Computed values

Nb2TiCrN4 in P2/m / DFT (PBE) / density of states N(E) averaged over approximately EF ± 0.4 eV: 0.527 states/eV per atom / largest atomic spin magnetic moment: 2.020 μ_B
Ir3TiO8 in P2/m / DFT (PBEsol) / density of states N(E) averaged over approximately EF ± 0.4 eV: 0.395 states/eV per atom
MoWCdO6 in P-421m / rev-vdW-DF2 / density of states N(E) averaged over approximately EF ± 0.4 eV: 0.410 states/eV per atom
ordered Sn1.5Si3.5C in P3m1, under an applied pressure of 4 GPa / DFT (PBEsol) / density of states N(E) averaged over approximately EF ± 0.4 eV: 0.234 states/eV per atom
ZrTaW2Si8 in C222, -3% uniaxial strain along [100], other dimensions held / DFT (r2SCAN) / density of states N(E) averaged over approximately EF ± 0.4 eV: 0.334 states/eV per atom
MgNiCr4O8 in F-43m, +1.2% biaxial strain in the (111) plane / DFT-LDA (remark: doubtful) / density of states N(E) averaged over approximately EF ± 0.4 eV: 0.616 states/eV per atom / degree of spin polarisation around EF: 17.03 %
Al2Cu9Ni in P-3m1, under an applied pressure of 2.5 GPa / DFT (PBEsol) / density of states N(E) averaged over approximately EF ± 0.4 eV: 0.368 states/eV per atom
Nb6CN2 in P-31m, P-31m ordering, 33% unlike pairs / DFT (PBEsol) / density of states N(E) averaged over approximately EF ± 0.4 eV: 0.378 states/eV per atom / configurational energy (P312 ordering taken as zero): 5.898 meV per atom